When the etch step (*Si)2(*SiH)Si• + SF4(g) → (*Si)2(*SiH)SiF + SF3(g) (the dangling bond taking F from SF4) on H-Si(100) surface (2×1, 1 H on each dimer atom) (lateral cell size: 1.18 nm²) is calculated with HSE06-D3(BJ)//r²SCAN+rVV10 (remark: this method missed its lab check on barriers; its electronic state is in doubt; semilocal DFT tends to lower or remove radicals' barriers), the reverse barrier (from the adsorbed products) is 1.79 eV.
When the reaction Ge-O-H* + SiH3(NiPr2) → Ge-O-SiH3* + HNiPr2 (next cycle's ligand exchange; following O-H* + GeCl4 → O-GeCl3* + HCl and then O-GeCl3* + H2O → O-GeCl2(OH)* + HCl and then O-GeCl2(OH)* + H2O → O-GeCl(OH)2* + HCl and then O-GeCl(OH)2* + H2O → O-Ge(OH)3* + HCl; the grafted Ge is bonded to one O of the surface) on (101)-oriented alpha-cristobalite SiO$_2$ with a silanol number of 4.9 OH/nm2 (all single silanols) (computational cell spanning 1.63 nm^2) is calculated with HSE06-D3(BJ)//r²SCAN+rVV10 (remark: r2SCAN+rVV10 missed its lab check on barriers; a higher saddle may lie on the way; the saddle covers only a later part of the step; the saddle covers only part of the step), the reverse barrier (from the adsorbed products) is 0.54 eV.
When a Si dangling bond (backed by three Si, a centre of the Pb family) near the interface of SiO$_2$ on Si$_{0.75}$Ge$_{0.25}$(110) strained to the silicon lattice (0.9 Å into the Si0.75Ge0.25 from interface 1, total charge 0, reaction: Si• + NH3 → Si-NH2 + H) is calculated with HISS (remark: one path at one site in one model; the bonds that change differ from those named; the released atom ends up bonded, not free; the products have a lower arrangement; not checked against measurements), the reverse barrier is 0.31 eV.
We ran RPBE on three-coordinated Ge defect (2 × Ge, 1 × O neighbors) near the interface of Ge(001) with HfO$_2$ (0.4 Å into the Ge from interface 2, the lower (001) face of Ge against HfO2, total charge 0, reaction: Ge-H + H2O → Ge-OH + H2) (remark: one path at one site in one model; an end point may not be fully relaxed; may include a change elsewhere in the stack; the climb out of an intermediate well exceeds this barrier; more than one step, with one saddle converged; no saddle lies above both ends; not checked against measurements) and found that its reverse barrier is 0.42 eV.
We ran HSE06-D3(BJ)//r²SCAN+rVV10 on the etch step *Al + *OH + HF(g) + NH3(g) → *Al-F + H2O(g) + NH3(g) (HF turning OH into H2O, with NH3 as the proton's relay) on hydroxylated α-Al$_2$O$_3$(1$\bar{1}$02) with 4.1 μ1-OH and 4.1 μ-OH per nm² (lateral cell size: 1.22 nm²) (remark: not checked against measurements; a barrierless path may exist; a higher saddle may lie on the way; the saddle covers only a later part of the step; the saddle covers only part of the step) and found that its reverse barrier (from the adsorbed products) is 0.45 eV.
We ran rev-vdW-DF2//r²SCAN+rVV10 on the etch step (*N)2(*NH)Si(NH2) + HF(g) + HF(g) → (*N)2SiF(NH2)···*NH2 + HF(g) (HF adding across the Si-N back bond (to *NH), with a second HF as the proton's relay) on a-Si$_3$N$_4$ surface at coverages of 4.3 nm⁻² for NH$_2$ and 4.3 nm⁻² for NH (reactive Si, pre-reaction Si–N bond lengths 1.71, 1.71, 1.81, 1.85 Å, 1.16 nm² supercell) (remark: r2SCAN+rVV10 missed its lab check on barriers; a higher saddle may lie on the way; its edge-sharing tetrahedra may be unusually reactive; one patch of a glass that a learned potential made; one site of one small amorphous model; other bonds change too; the saddle covers only a later part of the step; the saddle covers only part of the step; the surface is metastable, as it has a lower form) and found that its reverse barrier (from the adsorbed products) is 2.32 eV.
We ran r²SCAN+rVV10 on an N(Si)2 dangling-bond defect near the Si(001)/Si$_3$N$_4$ interface (3.0 Å into the amorphous Si3N4 from interface 1, total charge 0, reaction: N-H + H′2 → N-H′ + HH′) (remark: one path at one site in one model; the products have a lower arrangement; not checked against measurements) and found that its reverse barrier is 1.60 eV and its reaction energy (final less initial state) is 0.40 eV.
We ran HSE06 on a Ge dangling bond (backed by two Ge and one O) near the interface of GeO2 on Ge(001) (0.9 Å into the Ge from interface 1, total charge 0, reaction: among the atoms of Ge-H + HCl, a step that breaks Ge-H and O-H and forms Ge-Cl and H-H) (remark: one path at one site in one model; a more direct path may be much lower; the products have a lower arrangement; not checked against measurements) and found that its reverse barrier is 0.14 eV.
When the etch step *ZnBr + HBr(g) → *ZnBr-Br + H (on 1 S), where Br is shared with Zn (HBr splitting its H-Br bond; once the site has reacted with 1 HBr) on bare zinc-blende ZnS(110) (in-plane supercell area: 1.22 nm2) is calculated with rev-vdW-DF2//r²SCAN+rVV10 (remark: not checked against measurements; a higher saddle may lie on the way; the saddle covers only a later part of the step; the saddle covers only part of the step), the reverse barrier is 0.19 eV.
We ran r²SCAN+rVV10 on the etch step *OH + *OH → *O + H2O(g) (H2O forming from OH and a neighbouring OH; once the site has reacted with 2 HBr) on bare bixbyite In2O3(111) (1.78 nm² cell) (remark: not checked against measurements; the initial surface may have a lower form; the product is barely a minimum) and found that its reverse barrier (from the adsorbed products) is 0.00 eV.
We ran HISS on an ordinary Al–O bond near the interface between the Al$_2$O$_3$ film and the As-terminated In$_{0.5}$Ga$_{0.5}$As(001) surface (1.0 Å into the amorphous Al2O3 from interface 1, the upper As-terminated (001) face of In0.5Ga0.5As against Al2O3, total charge 0, reaction: Al-O + HCl → Al-Cl + H-O) (remark: one path at one site in one model; the bonds that change differ from those named; an end point may not be fully relaxed; more than one step, with one saddle converged; not checked against measurements) and found that its reverse barrier is 2.17 eV.
When a Ge dangling bond (backed by two Si and one Ge) near the interface of SiO2 on relaxed Si0.5Ge0.5(001) (0.5 Å into the Si0.5Ge0.5 from interface 2, total charge 0, reaction: Ge-H + NH3 → Ge-NH2 + H2) is calculated with r2SCAN (remark: one path at one site in one model; an end point may not be fully relaxed; not checked against measurements), the reverse barrier is 0.25 eV.